r²SCAN with HSE06 band edges run on AuPb3/3C-SiC (110) stack (remark: this method failed its lab check) finished: electron barrier = 0.61 eV, hole barrier = 1.61 eV
r²SCAN with HSE06 band edges run on Lu3Si5/AlN (000-1) stack (remark: this method failed its lab check) finished: electron barrier = 1.59 eV, hole barrier = 4.02 eV
r²SCAN+rVV10 with HSE06 band edges run on monolayer ZrSe3 on Os(0001) (remark: the sheet didn't stay whole; this method failed a lab check: a barrier's change between two contacts, against spectra) finished: electron barrier = 0.121 eV, hole barrier = 1.103 eV
r²SCAN+rVV10 with HSE06 band edges run on Pm-3m MgAg(110) on F-43m SiGe(110) (remark: this method failed a lab check: a barrier's change between two metals on one substrate) finished: electron barrier = 0.73 eV, hole barrier = 0.28 eV
r²SCAN+rVV10 with HSE06 band edges run on Ni3P (100) (I-4)/B4C (010) (Cm) stack (remark: this method failed a lab check: a barrier's change between two metals on one substrate) finished: electron barrier = 2.39 eV, hole barrier = 1.39 eV
r²SCAN with hybrid band edges run on a-Si0.8Al0.2O1.63N0.18 deposited on GaN (remark: a learned potential made the glass; this method failed a lab check: barrier for electrons) finished: electron barrier = 3.988 eV
r²SCAN with HSE06 band edges run on Y3Si5/SiGe (001) stack finished: electron barrier = 0.43 eV, hole barrier = 0.60 eV
r²SCAN with HSE06 band edges run on IrGe/ZnO (10-10) stack (remark: this method failed its lab check) finished: electron barrier = -0.07 eV, hole barrier = 2.57 eV